First-principles data

Formula; System; Method; Remark; Interface-averaged electron Schottky barrier in the up-polarized state minus that in the down-polarized state [eV]; Excess energy of the P↑ state over the P↓ state [J/m^2]
polar orthorhombic Hf0.5Zr0.5O2(111) thin film (space group Pca2_1) with rhodium (111) top and bottom electrodes shorted together; 6 cation planes thick, ordered alloy, fcc Rh strained to fit the film, abrupt single-domain model, polarization counted from cubic fluorite, with 1 O added for each outermost cation at its top interface; LDA on r2SCAN+rVV10 geometries; not checked against measurements; 0.08; -0.47